DFT results

| compound | space group | case | theory | remark | result |
|---|---|---|---|---|---|
| silver palladium fluoride (Ag2PdF4) | I4/mmm, No. 139 | - | r2SCAN | - | compression modulus 48 GPa |
| GeMoO4 | C2/m | (31-1) surface | r2SCAN | - | γ_surf 1.10 J m-2 |
| yttrium silver selenide (YAgSe2) | P212121, No. 19 | (011) slab | r2SCAN | - | γ_surf 0.53 J m-2 |
| Fe6Sn23 intermetallic | Fm-3m, No. 225 | (111) slab | RPBE | - | RPBE E_ad(COOH) -0.11 eV |
| CuC6N4H6 | P21/c, No. 14 | - | r²SCAN+rVV10 | - | G 4 GPa; Young's modulus 12 GPa |
| CaYMg6 intermetallic | Amm2, No. 38 | (122) slab | r2SCAN | - | γ_surf 0.80 J m-2 |
| Ni2Pt7 intermetallic | P-31m, No. 162 | neutral Ni vacancy, Ni-rich conditions | r2SCAN | - | formation enthalpy 1.01 eV |
| stannite Cu2HgGeTe4 | I-42m | share: 30 | HSE06 with 30% exact exchange | - | HSE06 band gap with 30% exact exchange 0.52 eV |
| Si3As4 | P-43m, No. 215 | - | r²SCAN+rVV10 | - | crystallographic density D_x 4.27 g/cc; ΔE vs. competing phases 53 meV per atom; cohesive energy E_c 3.87 eV/atom |
| K2Hg2NiBr8 | C2/m | - | r²SCAN+rVV10 | - | enthalpy of formation -0.96 eV/atom |
| ZrMnSi | Pnma | - | r2SCAN | - | elongation of the equilibrium crystal habit 1.03; flatness of the Wulff polyhedron 1; proportion of the equilibrium particle surface occupied by the dominant facet type 33 %; weighted surface energy γ̄ (Wulff shape) 2.03 J m-2; formation energy at a particle size of 5 nm -0.509 eV/atom; sphericity of the equilibrium crystal shape 0.95 |
| strontium oxide (SrO3) | Aea2, No. 41 | (120) slab | r2SCAN | may be polar | γ_surf 0.88 J m-2 |